We ran HSE06 on r2SCAN geometries on an O atom (bonded to 1 In and 3 Zn; 3.48 Å from the defect) at an O vacancy (charge +2; the missing O was bonded to 1 In, 1 Ga and 1 Zn; nearest metals Zn at 2.5 Å, In at 2.8 Å, Ga at 2.9 Å, Ga at 3.2 Å and Zn at 3.3 Å) in a-In–Ga–Zn–O with cation ratio In:Ga:Zn = 1:2:1 (remark: such values missed their lab check; a learned potential made the glass) and found that its C_Q (e²qQ/h) of ¹⁷O is 3.36 MHz.